Simulation summary

Task: estimate the r2SCAN result for In<sub>2</sub>NbTi<sub>3</sub>N<sub>2</sub> in P3m1.
Answer: mean interband ε2 from 800 to 2500 nm 29

Task: estimate the r2SCAN result for Cu2GeS3 in P31m.
Answer: mean interband ε2 from 800 to 2500 nm 6.2

Q: What does r2SCAN give for ZnRuSc<sub>2</sub> in P4/mmm?
A: The mean interband ε2 from 800 to 2500 nm is 14.

Task: estimate the r2SCAN result for Sr2Ir2AlSi in P4mm.
Answer: mean interband ε2 from 800 to 2500 nm 18

Q: What does r2SCAN give for Pt<sub>7</sub>ZrGe<sub>2</sub> in I4/mmm?
A: The mean interband ε2 from 800 to 2500 nm is 23.

Q: What does r2SCAN give for TiRh3Zn2 in P4/mmm?
A: The mean interband ε2 from 800 to 2500 nm is 34.

Q: What does r2SCAN give for NiTaAs in Pnma?
A: The mean interband ε2 from 800 to 2500 nm is 42.

Task: estimate the r2SCAN result for AgPt<sub>4</sub>La<sub>2</sub>As<sub>3</sub> in P-4m2.
Answer: mean interband ε2 from 800 to 2500 nm 25

Task: estimate the r2SCAN+rVV10 result for ScY<sub>6</sub>Se<sub>8</sub> in Fm-3m.
Answer: mean interband ε2 from 800 to 2500 nm 5.1

Q: What does r2SCAN give for Ir<sub>2</sub>Ta<sub>2</sub>Sr in I4/mmm?
A: The mean interband ε2 from 800 to 2500 nm is 25.

Task: estimate the r2SCAN result for Hf<sub>3</sub>P<sub>2</sub> in Pnma.
Answer: mean interband ε2 from 800 to 2500 nm 32

Q: What does r2SCAN give for In<sub>2</sub>Au<sub>9</sub>La in R-3m?
A: The mean interband ε2 from 800 to 2500 nm is 49.

Q: What does r2SCAN give for AuCo<sub>2</sub>Hf in P4/mmm?
A: The mean interband ε2 from 800 to 2500 nm is 21.

Task: estimate the r2SCAN result for Sc<sub>4</sub>GeN<sub>2</sub>S in P-6m2.
Answer: mean interband ε2 from 800 to 2500 nm 22

Q: What does r2SCAN give for IrRhO<sub>4</sub> in Cmmm?
A: The mean interband ε2 from 800 to 2500 nm is 13.

Task: estimate the r2SCAN result for Pt5Au in C2/m.
Answer: mean interband ε2 from 800 to 2500 nm 61

Q: What does r2SCAN give for ZnRu<sub>4</sub>Hf<sub>3</sub> in P4/mmm?
A: The mean interband ε2 from 800 to 2500 nm is 15.

Task: estimate the r2SCAN result for AuYBaSi<sub>3</sub> in Fmmm.
Answer: mean interband ε2 from 800 to 2500 nm 12

Task: estimate the r2SCAN result for Zn<sub>2</sub>Ba<sub>2</sub>Si<sub>3</sub> in Cmcm.
Answer: mean interband ε2 from 800 to 2500 nm 15

Q: What does r2SCAN give for Zn<sub>2</sub>Sc<sub>2</sub>Y in Cmcm?
A: The mean interband ε2 from 800 to 2500 nm is 25.

Task: estimate the r2SCAN result for Sc<sub>8</sub>As<sub>3</sub>PS<sub>3</sub> in R-3m.
Answer: mean interband ε2 from 800 to 2500 nm 17

Task: estimate the r2SCAN result for Nb5Cu4Ge4 in I4/m.
Answer: mean interband ε2 from 800 to 2500 nm 38

Task: estimate the r2SCAN result for Pd<sub>3</sub>Sc in P6<sub>3</sub>/mmc.
Answer: mean interband ε2 from 800 to 2500 nm 25

Task: estimate the r2SCAN result for AgPt<sub>2</sub>Zr<sub>2</sub> in P4/mbm.
Answer: mean interband ε2 from 800 to 2500 nm 33

Task: estimate the r2SCAN result for RuMnYC<sub>2</sub> in I-4m2.
Answer: mean interband ε2 from 800 to 2500 nm 23

Task: estimate the r2SCAN result for In<sub>2</sub>AuBa in Cmcm.
Answer: mean interband ε2 from 800 to 2500 nm 29

Q: What does r2SCAN+rVV10 give for Bi<sub>3</sub>Sr<sub>5</sub>Ba<sub>2</sub>P<sub>2</sub> in I4/mmm?
A: The mean interband ε2 from 800 to 2500 nm is 4.3.

Task: estimate the r2SCAN result for AlGaYb in P6<sub>3</sub>/mmc.
Answer: mean interband ε2 from 800 to 2500 nm 42

Task: estimate the r2SCAN result for CuPt<sub>2</sub>La in R-3m.
Answer: mean interband ε2 from 800 to 2500 nm 31

Q: What does r2SCAN give for SnRu<sub>3</sub>Ti<sub>2</sub> in P4/mmm?
A: The mean interband ε2 from 800 to 2500 nm is 19.

Task: estimate the r2SCAN result for Zn<sub>3</sub>Rh<sub>4</sub>V in R-3m.
Answer: mean interband ε2 from 800 to 2500 nm 34

Task: estimate the r2SCAN result for SnAu<sub>2</sub>MgSr in I-4m2.
Answer: mean interband ε2 from 800 to 2500 nm 26